Simulation summary

the Ho-Fe-Pb compound Ho2Fe15Pb2 (space group R-3m) was studied in GGA-PBE, where its a equals 8.753 angstrom and its cell parameter along the c axis equals 12.65 angstrom. In8S4SeTe3 (space group Cmm2) (+1.5% uniaxial strain along [001]) was studied in GGA-PBEsol, where its a equals 6.749 angstrom, its b-axis lattice constant equals 11.39 angstrom, its cell parameter along the c axis equals 11.38 angstrom, its density equals 5.728 g/cm³, its ⟨dNN⟩ equals 2.769 angstrom and its shortest center-to-vertex distance in the In coordination polyhedron equals 2.499 angstrom. Within PBE+D3(BJ), MoS2Se2W (space group Pm) (-1% biaxial strain in the (001) plane) is found to have an a of 5.506 angstrom, a b-axis lattice constant of 3.181 angstrom, a cell parameter along the c axis of 12.53 angstrom, a density of 7.591 g/cm³, a ⟨dNN⟩ of 2.439 angstrom and a shortest center-to-vertex distance in the S coordination polyhedron of 2.395 angstrom. Within rev-vdW-DF2, Ge4Se3Te (space group Pm) is found to have an a of 4.454 angstrom, a b-axis lattice constant of 3.971 angstrom, a cell parameter along the c axis of 11.18 angstrom, a density of 5.504 g/cm³, a ⟨dNN⟩ of 2.606 angstrom and an angle between the a and c axes of the conventional cell of 90.30 deg. Within PBE+U, europium gallium aluminum oxide (EuGa2Al2O7) (space group C2/c) is found to have an a of 13.42 angstrom, a b-axis lattice constant of 9.210 angstrom, a cell parameter along the c axis of 5.685 angstrom and an angle between the a and c axes of the conventional cell of 105.5 deg. C5Si3Sn2 (space group Cm) (+1.2% uniaxial strain along [010]) was studied in GGA-PBE, where its a equals 10.88 angstrom, its b-axis lattice constant equals 3.324 angstrom, its cell parameter along the c axis equals 8.087 angstrom, its density equals 4.981 g/cm³, its ⟨dNN⟩ equals 1.955 angstrom and its shortest center-to-vertex distance in the C coordination polyhedron equals 1.875 angstrom. body-centered cubic W was studied in GGA-PBE, where its a equals 3.182 angstrom, its density equals 18.96 g/cm³, its ⟨dNN⟩ equals 2.755 angstrom, its shortest center-to-vertex distance in the W coordination polyhedron equals 2.755 angstrom and its longest W–neighbour distance in the first coordination sphere equals 2.755 angstrom. Experimentally, it has a = 3.16 Å (powder, Debye-Scherrer X-ray diffraction) and a density of 19.25 g/cm³ (near STP). IrCoNiAl (space group F-43m) was studied in GGA-PBE, where its a equals 5.852 angstrom, its density equals 11.16 g/cm³ and its ⟨dNN⟩ equals 2.534 angstrom. Within LDA, tantalum niobium oxide (Ta3NbO10) (space group Pm) (-0.8% biaxial strain in the (001) plane) is found to have an a of 3.820 angstrom, a b-axis lattice constant of 3.776 angstrom, a cell parameter along the c axis of 12.98 angstrom, a density of 7.058 g/cm³, a ⟨dNN⟩ of 1.901 angstrom and a shortest center-to-vertex distance in the Nb coordination polyhedron of 1.823 angstrom. Within PBE+U, Ni4O9Sb2 (space group P21) is found to have an a of 6.102 angstrom, a b-axis lattice constant of 8.328 angstrom, a cell parameter along the c axis of 7.928 angstrom and an angle between the a and c axes of the conventional cell of 91.40 deg. CdN2Si (space group P3m1) (at 3 GPa) was studied in GGA-PBE, where its a equals 3.128 angstrom, its cell parameter along the c axis equals 5.774 angstrom, its density equals 5.719 g/cm³, its ⟨dNN⟩ equals 1.837 angstrom and its average of the 4 shortest interatomic distances from the Cd site equals 2.197 angstrom. B1 PbSe was studied in r²SCAN, where its a equals 6.179 angstrom, its density equals 8.059 g/cm³, its ⟨dNN⟩ equals 3.089 angstrom, its shortest center-to-vertex distance in the Se coordination polyhedron equals 3.089 angstrom and its longest Se–neighbour distance in the first coordination sphere equals 3.089 angstrom. Experiment gives it a = 6.12 Å (cF8) and a density of 8.269 g/cm³ (clausthalite, X-ray). Within PBE+U, the Gd-Pd-Ga-Al compound Gd2Pd6Ga3Al15 (space group R32) is found to have an a of 7.527 angstrom and a cell parameter along the c axis of 28.59 angstrom. TiPt2Se6 (space group P-3m1) was studied in PBE+D3(BJ), where its a equals 3.688 angstrom, its cell parameter along the c axis equals 15.65 angstrom, its density equals 8.209 g/cm³ and its ⟨dNN⟩ equals 2.533 angstrom. HfV4S5Se5 (space group P3m1) (at 1 GPa) was studied in PBE+D3(BJ), where its a equals 3.324 angstrom, its cell parameter along the c axis equals 28.32 angstrom, its density equals 5.744 g/cm³, its ⟨dNN⟩ equals 2.436 angstrom, its shortest center-to-vertex distance in the S coordination polyhedron equals 2.352 angstrom and its longest S–neighbour distance in the first coordination sphere equals 2.373 angstrom. the Zr-Co-Ga compound Zr3Co2Ga6 (space group Pmmn) was studied in GGA-PBE, where its a equals 5.400 angstrom, its b-axis lattice constant equals 8.654 angstrom and its cell parameter along the c axis equals 7.669 angstrom. AlB2-type ErSi2 was studied in GGA-PBEsol, where its a equals 4.008 angstrom, its cell parameter along the c axis equals 3.825 angstrom, its density equals 6.971 g/cm³, its ⟨dNN⟩ equals 2.544 angstrom, its shortest center-to-vertex distance in the Si coordination polyhedron equals 2.314 angstrom and its longest Si–neighbour distance in the first coordination sphere equals 2.314 angstrom. Experimentally, ErSi2 (P6/mmm) has a = 3.78 Å (hexagonal) and a density of 7.257 g/cm³ (X-ray). the Fe-Pt-Pd compound FePtPd2 (space group Fm-3m) (at 2 GPa) was studied in GGA-PBEsol, where its a equals 6.101 angstrom, its density equals 13.56 g/cm³, its ⟨dNN⟩ equals 2.642 angstrom, its shortest center-to-vertex distance in the Fe coordination polyhedron equals 2.642 angstrom, its longest Fe–neighbour distance in the first coordination sphere equals 2.642 angstrom and its dilatation ΔV/V equals -0.943 %. Within GGA-PBE, AlAsIn2P2 (space group P3m1) (-1.5% biaxial strain in the (0001) plane) is found to have an a of 4.099 angstrom, a cell parameter along the c axis of 10.26 angstrom, a density of 4.378 g/cm³, a ⟨dNN⟩ of 2.478 angstrom, a shortest center-to-vertex distance in the P coordination polyhedron of 2.372 angstrom and a longest P–neighbour distance in the first coordination sphere of 2.566 angstrom. Within GGA-PBE, SnSi4C5 (space group P3m1) is found to have an a of 3.193 angstrom, a cell parameter along the c axis of 13.15 angstrom, a density of 4.163 g/cm³ and a ⟨dNN⟩ of 1.912 angstrom. Ag2CuAl (space group Cm) (Cm order with 100% unlike pairs) was studied in r²SCAN, where its a equals 9.574 angstrom, its b-axis lattice constant equals 2.978 angstrom, its cell parameter along the c axis equals 4.552 angstrom, its density equals 8.403 g/cm³ and its ⟨dNN⟩ equals 2.607 angstrom. Within GGA-PBEsol, Ba4HfZrTi2O12 (space group I4/mmm) is found to have an a of 8.136 angstrom, a cell parameter along the c axis of 8.202 angstrom, a density of 6.771 g/cm³, a ⟨dNN⟩ of 2.176 angstrom, a shortest center-to-vertex distance in the Zr coordination polyhedron of 2.060 angstrom and a longest Zr–neighbour distance in the first coordination sphere of 2.099 angstrom. Within GGA-PBE, In2GaN2As (space group P3m1) (-2% uniaxial strain along [0001]) is found to have an a of 3.725 angstrom, a cell parameter along the c axis of 18.17 angstrom, a density of 6.119 g/cm³, a ⟨dNN⟩ of 2.193 angstrom, a shortest center-to-vertex distance in the Ga coordination polyhedron of 1.943 angstrom and a longest Ga–neighbour distance in the first coordination sphere of 2.203 angstrom. Within GGA-PBE, tantalum niobium phosphide (TaNb3P4) (space group Pmm2) is found to have an a of 3.332 angstrom, a b-axis lattice constant of 3.343 angstrom, a cell parameter along the c axis of 11.47 angstrom, a density of 7.585 g/cm³ and a ⟨dNN⟩ of 2.541 angstrom.